{"compound": "α-cristobalite SiO2(101) slab bearing 4.9 single silanols (≡Si-OH) per square nanometer of surface", "system": "band of the O-H stretch of OH bonded to Si (one mode per cell) at the reacting site after the step O-HfBr3* + NH3 → O-HfBr2(NH2)* + HBr (earlier: HfBr4 binds at O-H and loses Br as HBr), in-plane cell area of 1.6 nm²", "method": "HSE06-D3(BJ)", "remark": "not checked against measurements; the product may have lower forms", "infrared intensity (per cell, field normal to the surface) [km/mol]": 9.4}